## SnSi6C (space group Pm)
PET-OMat-S (machine-learned potential) results
G_VRH: 50.25 GPa
isotropic Young's modulus in the Voigt–Reuss–Hill (VRH) scheme: 126.6 GPa
Poisson's ratio (Voigt–Reuss–Hill average): 0.260
speed of sound (longitudinal, polycrystalline): 6.845 km s⁻¹
transverse wave speed c_T in a polycrystalline solid: 3.899 km s⁻¹
elastic-constant Debye temperature T_D: 485.3 K

## Ca2PdIn (space group P4/mmm, #123)
PET-MAD-S 1.6 (machine-learned potential) results
G_VRH: 22.22 GPa
isotropic Young's modulus in the Voigt–Reuss–Hill (VRH) scheme: 57.63 GPa
elastic modulus C11: 71.46 GPa
elastic modulus C12: 31.93 GPa
elastic modulus C13: 40.38 GPa
elastic modulus C33: 57.68 GPa

## AuCu4 (space group I4/m, #87)
PET-OMAD-S (machine-learned potential) results
G_VRH: 40.99 GPa
isotropic Young's modulus in the Voigt–Reuss–Hill (VRH) scheme: 113.3 GPa
elastic modulus C11: 205.7 GPa
elastic modulus C12: 125.4 GPa
elastic modulus C13: 146.9 GPa
elastic modulus C33: 183.9 GPa

## Ga4AlN4As (space group R3m, #160)
PET-OMAD-S (machine-learned potential) results
G_VRH: 57.37 GPa
isotropic Young's modulus in the Voigt–Reuss–Hill (VRH) scheme: 151.4 GPa
elastic modulus C11: 219.5 GPa
elastic modulus C12: 89.84 GPa
elastic modulus C13: 95.76 GPa
elastic modulus C33: 258.9 GPa

## Cs2As2TeSSe4 (space group P1, #1)
PET-MAD-S 1.6 (machine-learned potential) results
G_VRH: 5.40 GPa
isotropic Young's modulus in the Voigt–Reuss–Hill (VRH) scheme: 14.27 GPa
Poisson's ratio (Voigt–Reuss–Hill average): 0.321
speed of sound (longitudinal, polycrystalline): 2.185 km s⁻¹
transverse wave speed c_T in a polycrystalline solid: 1.123 km s⁻¹
elastic-constant Debye temperature T_D: 115.0 K

## ScIn2AlN4 (space group I-4, #82)
PET-OMAD-S (machine-learned potential) results
G_VRH: 54.95 GPa
isotropic Young's modulus in the Voigt–Reuss–Hill (VRH) scheme: 146.7 GPa
elastic modulus C11: 192.9 GPa
elastic modulus C12: 124.7 GPa
elastic modulus C13: 125.9 GPa
elastic modulus C33: 194.3 GPa

## CsFeF6 (space group R-3m, #166)
B3LYP results
G_VRH: 5.01 GPa
isotropic Young's modulus in the Voigt–Reuss–Hill (VRH) scheme: 13.09 GPa
elastic modulus C11: 19.38 GPa
elastic modulus C12: 8.52 GPa
elastic modulus C13: 5.51 GPa
elastic modulus C33: 23.32 GPa

## TiCo3B (space group Pm-3m, #221)
HSE06 results
G_VRH: 125.3 GPa
isotropic Young's modulus in the Voigt–Reuss–Hill (VRH) scheme: 322.5 GPa
elastic modulus C11: 510.8 GPa
elastic modulus C12: 122.2 GPa
elastic modulus C44: 92.77 GPa
Poisson's ratio (Voigt–Reuss–Hill average): 0.286